compound, symmetry, case, method, remark, result
H-covered 4H-SiC(11-20), -, "neutral Sn atom on Si's site, 1.07 nm² cell", HSE06-D3(BJ)//r2SCAN+rVV10, "its k-points omit Γ, so the gap may be too wide", "calculated gap of the thin slab with its surface states (with Sn in the fifth atomic layer) 4.10 eV; highest occupied level of the slab (with Sn in the fifth atomic layer, relative to vacuum) -5.80 eV; lowest unoccupied level of the slab (with Sn in the fifth atomic layer, relative to vacuum) -1.70 eV"
SiO2(101) surface in the α-cristobalite phase with a silanol number of 4.9 OH/nm² (single silanols), -, "etch step (*O)3TiF + H2O(g) → (*O)2TiF(OH)···*OH (H2O adding across the Ti-O back bond; Ti in place of the reacting Si atom), 1.63 nm² surface cell", r2SCAN+rVV10, charges from the smooth valence density, Bader charge of the reacting Ti atom at the transition state 2.35 e; Bader charge of the reacting H atom at the transition state 0.67 e
monoclinic hafnium oxide, -, "P incorporated on the O sublattice, 3-fold O site, q = +5, relaxed to an off-site P_i–V_O-like geometry, no phonon–carrier scattering, defect density 1e20 cm⁻³, isotropic average", HSE06 (partly with r2SCAN force constants) + T-matrix and Boltzmann transport, the same calculation in r2SCAN missed its lab check on dopants that give free carriers; the defect's scattering is probably a little low; the host's anharmonic force constants fit less well than usual, lattice thermal conductivity at 300 K (with only the defect's force-constant change) 8.87 W/(m K)
"transfer of one hydrogen atom from CH3CH2OH* to the surface, leaving CH3CHOH*, on Ru(0001) initially covered with 1.9 EtCp groups/nm²", -, surface cell area 1.59 nm², harmonic transition-state theory on optB88-vdW//rev-vdW-DF2, the same calculation in rev-vdW-DF2 missed its lab check on clean surfaces' barriers, "log10 of the forward rate constant in s⁻¹ (200 °C) 2.9; log10 of the forward rate constant in s⁻¹ (300 °C) 4.7; log10 of the forward rate constant in s⁻¹ (400 °C) 5.9; log10 of the backward rate constant in s⁻¹ (300 °C, per site at unit coverages) 3.2; log10 of the reaction probability per collision from the gas (300 °C, if the layer doesn't block it) -5.9"
"In-Ga-Zn oxide (amorphous, 1:2:1 metal atomic ratio)", -, "Ga atom (bonded to 5 O at 1.87 to 2.02 Å), defect-free, melt-quenched sample 4", LAK on r2SCAN geometries, such values missed their lab check; a learned potential made the glass, quadrupole coupling C_Q of ⁷¹Ga 12.0 MHz
the gas-phase dissociative electron attachment e⁻ + BiI3 → BiI2 + I⁻, -, -, B2GP-PLYP-D3(BJ)//ωB97X-D3(BJ), not checked against measurements, thermochemical threshold energy at 0 K -0.94 eV
"In-Ga-Zn oxide (amorphous, 5:1:6 metal atomic ratio)", -, "O atom (bonded to 2 In and 1 Ga at 1.85 to 2.26 Å), defect-free, melt-quenched sample 3", DFT-r2SCAN, such values missed their lab check; a learned potential made the glass, quadrupole coupling C_Q of ¹⁷O -4.91 MHz; field-gradient asymmetry η 0.84
cubic PtAl2 (platinum dialuminide), #225, "fluorite structure, uniaxial tension along [110], all other stress components relaxed", DFT-r2SCAN, past the first instability in r2SCAN, "lowest phonon frequency (over a small supercell's wavevectors without the translations, negative if imaginary, at 20% tensile strain) -1.80 THz"
gas-phase dissociation GeH3Et → GeH3 + C2H5, -, -, B2GP-PLYP-D3(BJ)//ωB97X-D3(BJ), not checked against measurements, bond dissociation energy at 0 K 3.15 eV
isolated system of one neutral xenon atom and one neutral tungsten atom, -, energetically most favorable electronic state identified, scalar-relativistic r2SCAN, -, highest occupied orbital energy (0.4 Å apart) -5.35 eV; highest occupied orbital energy (0.45 Å apart) -4.48 eV; highest occupied orbital energy (0.5 Å apart) -4.58 eV; highest occupied orbital energy (0.6 Å apart) -3.57 eV; highest occupied orbital energy (0.7 Å apart) -3.27 eV; highest occupied orbital energy (0.8 Å apart) -3.83 eV
a-InGaZnO4 with a surface OH coverage of 6.9 per nm², -, "reaction Ru(EtCp)2 → Ru(EtCp)* + EtCp* (Ru(EtCp)2 = bis(ethylcyclopentadienyl)ruthenium), 1.16 nm² supercell", r2SCAN+rVV10, not checked against measurements; one patch of a glass that a learned potential made; the slab has a lower form, reaction energy (from the separated reactants to the adsorbed products) 0.68 eV
cubic Mo (molybdenum), #229, "unsupported (100) film with a thickness of 0.63 nm, made, 4-atomic-layer slab, ordered F adsorption on the top side at 10.1 × 10¹⁴ atoms/cm², conduction along [001] at 300 K, site-projected within atomic spheres", DFT-r2SCAN, -, share of the ballistic conductance (on the adsorbed F) 1.6 %; share of the ballistic conductance (layer 1 from the top) 26.6 %; share of the ballistic conductance (layer 2 from the top) 16.1 %; share of the ballistic conductance (layer 3 from the top) 15.3 %; share of the ballistic conductance (layer 4 from the top) 40.5 %